Computed values

- cubic Ga3AlP4 (space group No. 215), interstitial Ni (Ni_i), ordered compound, μi set to the pure elements: r²SCAN with HSE06 band edges (remark: a lower state may be missing; not checked against measurements) formation energy with the Fermi level at midgap 1.33 eV, most stable charge state with the Fermi level at midgap 0.00 e
- the gas-phase dissociative ionization e⁻ + PH2(hmds) → PH2 + hmds⁺ (rearranged) + 2 e⁻, hmds: bis(trimethylsilyl)amido: PBE0-D3(BJ)//ωB97X-D3(BJ) (remark: not checked against measurements) thermochemical threshold at 0 K 8.90 eV
- Cl-terminated Si0.5Ge0.5(100)-(2×1) surface with one Cl per dimer atom, etch step (*Ge)SiCl3 + Cl(g) → *Ge• + SiCl4(g) (Cl• breaking the last Si-Ge back bond, from the Si side; once the site has reacted with 2 Cl2), at a site where one Si atom starts bonded to Cl at 2.07, Cl at 2.07, Cl at 2.09, Cl at 2.68, Ge at 2.55 Å, 1.22 nm² cell: RPBE//r²SCAN+rVV10 (remark: r2SCAN+rVV10 missed its lab check on barriers; includes the strain of a crowded layer; one random arrangement of the alloy; semilocal DFT tends to lower or remove radicals' barriers; without the halogen atom's spin-orbit coupling) saddle-point energy relative to the separated reactants 0.26 eV
- an N vacancy near the interface of Si3N4 on GaN(1-100), 0.5 Å into the GaN from interface 2, at a site bonded to 3 Ga + 1 Si: HISS (remark: one site in one model; includes a wider rearrangement of the stack; not converged with the cell's size; the same calculation in HSE06 missed its lab check) effective Hubbard correlation energy U of the defect at charge +1 1.81 eV